compound & symmetry & theory & result \\
\hline
hexagonal CaPtGa & #194 & r2SCAN meta-GGA & avg. Bader charge (Ca) 1.42 e; avg. Bader charge (Pt) -1.57 e; avg. Bader charge (Ga) 0.15 e \\
triclinic C$_{28}$H$_{24}$HgN$_{2}$O$_{2}$S$_{2}$ & #2 & r²SCAN+rVV10 & avg. Bader charge (N) -1.32 e; avg. Bader charge (H) 0.09 e; avg. Bader charge (Hg) 0.61 e; avg. Bader charge (C) 0.10 e; avg. Bader charge (O) -1.26 e; avg. Bader charge (S) -0.21 e \\
lecontite (NH$_{4}$NaSO$_{4}$·2H$_{2}$O) & - & r²SCAN+rVV10 & avg. Bader charge (Na) 0.90 e; avg. Bader charge (N) -1.20 e; avg. Bader charge (H) 0.57 e; avg. Bader charge (S) 4.07 e; avg. Bader charge (O) -1.38 e \\
TiMnGa & P63/mmc & r2SCAN meta-GGA & avg. Bader charge (Ti) 1.10 e; avg. Bader charge (Mn) -0.16 e; avg. Bader charge (Ga) -0.94 e \\
orthorhombic Ca$_{3}$Rh$_{6}$As$_{5}$ & #59 & r2SCAN meta-GGA & avg. Bader charge (Ca) 1.40 e; avg. Bader charge (Rh) -0.41 e; avg. Bader charge (As) -0.35 e \\
SrPd9Sb2 & I41/amd & r2SCAN meta-GGA & avg. Bader charge (Sr) 1.48 e; avg. Bader charge (Pd) -0.30 e; avg. Bader charge (Sb) 0.62 e \\
trigonal Nb$_{3}$Fe$_{8}$Pt & #156 & r2SCAN meta-GGA & avg. Bader charge (Nb) 1.02 e; avg. Bader charge (Fe) -0.23 e; avg. Bader charge (Pt) -1.19 e \\
monoclinic NiSbTe & #14 & r2SCAN meta-GGA & avg. Bader charge (Ni) -0.08 e; avg. Bader charge (Sb) 0.27 e; avg. Bader charge (Te) -0.19 e \\
monoclinic PtIrO$_{4}$ & #10 & r2SCAN meta-GGA & avg. Bader charge (Pt) 1.69 e; avg. Bader charge (Ir) 1.88 e; avg. Bader charge (O) -0.89 e \\
Sm2Fe3Si5 & P4/mnc & r2SCAN meta-GGA & avg. Bader charge (Sm) 1.44 e; avg. Bader charge (Fe) -0.33 e; avg. Bader charge (Si) -0.38 e \\
tetragonal FeSb$_{2}$O$_{6}$ & #136 & r²SCAN+U & avg. Bader charge (Fe) 1.54 e; avg. Bader charge (Sb) 3.09 e; avg. Bader charge (O) -1.29 e \\
Ca2Pt4Ge3Bi & P-4m2 & r2SCAN meta-GGA & avg. Bader charge (Ca) 1.47 e; avg. Bader charge (Pt) -1.06 e; avg. Bader charge (Ge) 0.30 e; avg. Bader charge (Bi) 0.38 e \\
monoclinic BaCaVF$_{7}$ & #14 & r²SCAN+U & avg. Bader charge (Ba) 1.76 e; avg. Bader charge (Ca) 1.69 e; avg. Bader charge (V) 2.11 e; avg. Bader charge (F) -0.79 e \\
orthorhombic LaMnSi$_{2}$ & #62 & r2SCAN meta-GGA & avg. Bader charge (La) 1.42 e; avg. Bader charge (Mn) 0.41 e; avg. Bader charge (Si) -0.92 e \\
brownmillerite-type La$_{2}$Co$_{2}$O$_{5}$ & - & r²SCAN+U & avg. Bader charge (La) 2.12 e; avg. Bader charge (Co) 1.29 e; avg. Bader charge (O) -1.36 e \\
orthorhombic La$_{3}$NpO$_{8}$ & #63 & r2SCAN meta-GGA & avg. Bader charge (La) 2.19 e; avg. Bader charge (Np) 2.89 e; avg. Bader charge (O) -1.18 e \\
orthorhombic YTi & #57 & r2SCAN meta-GGA & avg. Bader charge (Y) 0.89 e; avg. Bader charge (Ti) -0.89 e \\
rubidium lithium bismuth iodide RbLi₂BiI₆ & R-3 & r²SCAN+rVV10 & avg. Bader charge (Rb) 0.84 e; avg. Bader charge (Li) 0.91 e; avg. Bader charge (Bi) 1.22 e; avg. Bader charge (I) -0.65 e \\
rhombohedral TmCd$_{2}$SbO$_{6}$ & #146 & r2SCAN meta-GGA & avg. Bader charge (Tm) 2.23 e; avg. Bader charge (Cd) 1.30 e; avg. Bader charge (Sb) 3.07 e; avg. Bader charge (O) -1.32 e \\
orthorhombic TiNb$_{2}$Ge$_{6}$ & #21 & r2SCAN meta-GGA & avg. Bader charge (Ti) 1.29 e; avg. Bader charge (Nb) 0.95 e; avg. Bader charge (Ge) -0.53 e \\
rhombohedral CuAg$_{4}$S$_{2}$ & #166 & r2SCAN meta-GGA & avg. Bader charge (Cu) 0.37 e; avg. Bader charge (Ag) 0.26 e; avg. Bader charge (S) -0.71 e \\
Sc4Co2CuZn & R-3m & r2SCAN meta-GGA & avg. Bader charge (Sc) 1.45 e; avg. Bader charge (Co) -1.52 e; avg. Bader charge (Cu) -1.47 e; avg. Bader charge (Zn) -1.28 e \\
Fe9ZnGe2 & I4/mmm & r2SCAN meta-GGA & avg. Bader charge (Fe) 0.10 e; avg. Bader charge (Zn) -0.08 e; avg. Bader charge (Ge) -0.41 e \\
orthorhombic Pd$_{2}$PtGa$_{2}$ & #36 & r2SCAN meta-GGA & avg. Bader charge (Pd) -0.35 e; avg. Bader charge (Pt) -0.74 e; avg. Bader charge (Ga) 0.72 e \\
trigonal Bi$_{4}$MgTe$_{7}$ & #164 & r²SCAN+rVV10 & avg. Bader charge (Bi) 0.79 e; avg. Bader charge (Mg) 1.62 e; avg. Bader charge (Te) -0.68 e \\
tetragonal SnSi$_{2}$As$_{4}$ & #111 & r2SCAN meta-GGA & avg. Bader charge (Sn) 0.72 e; avg. Bader charge (Si) 0.94 e; avg. Bader charge (As) -0.65 e \\
monoclinic C$_{2}$H$_{6}$O$_{6}$S$_{2}$Zn & #9 & r²SCAN+rVV10 & avg. Bader charge (Zn) 1.41 e; avg. Bader charge (H) 0.28 e; avg. Bader charge (C) 0.40 e; avg. Bader charge (O) -1.29 e; avg. Bader charge (S) 1.93 e \\
monoclinic Nb$_{5}$V$_{3}$S$_{20}$ & #8 & r²SCAN+rVV10 & avg. Bader charge (Nb) 1.88 e; avg. Bader charge (V) 1.51 e; avg. Bader charge (S) -0.70 e \\
monoclinic NaCeClF$_{4}$ & #12 & r2SCAN meta-GGA & avg. Bader charge (Na) 0.92 e; avg. Bader charge (Ce) 2.57 e; avg. Bader charge (Cl) -0.58 e; avg. Bader charge (F) -0.73 e \\
triclinic C$_{10}$H$_{5}$ClF$_{2}$N$_{2}$OS & #2 & r²SCAN+rVV10 & avg. Bader charge (C) 0.40 e; avg. Bader charge (H) 0.19 e; avg. Bader charge (O) -1.19 e; avg. Bader charge (N) -1.32 e; avg. Bader charge (S) 0.41 e; avg. Bader charge (Cl) -0.20 e \\
Ca2CoAl4Ge2 & I4/mmm & r2SCAN meta-GGA & avg. Bader charge (Ca) 1.32 e; avg. Bader charge (Co) -4.13 e; avg. Bader charge (Al) 1.53 e; avg. Bader charge (Ge) -2.33 e \\
tetragonal Pd$_{4}$CuAs$_{2}$ & #123 & r2SCAN meta-GGA & avg. Bader charge (Pd) -0.11 e; avg. Bader charge (Cu) 0.28 e; avg. Bader charge (As) 0.08 e \\